{"compound": "CdInNi₃S₂", "space_group": "R3̄m", "method": "DFT (PBEsol)", "phonon-limited resistivity at 300 K along the best direction [μΩ cm]": 19.25, "ratio of the highest to the lowest resistivity by direction": 1.57, "phonon-limited resistivity at 77 K by Ziman's formula [μΩ cm]": 3.41, "rise of the phonon-limited resistivity with temperature at 300 K [% per K]": 0.37, "Drude lifetime of the electrons at 300 K [fs]": 18.9, "plasma energy in PBEsol [eV]": 3.44}
{"compound": "GeKS₅Ta", "space_group": "P1", "method": "r²SCAN+rVV10", "volume [Å³/atom]": 24.1}